First-principles data

F6Na2NiRb in P-1 by r2SCAN+U → theoretical minimum direct energy gap 1.07 eV
B2K2O13S3 in C2 by r2SCAN → formation energy -1.86 eV atom⁻¹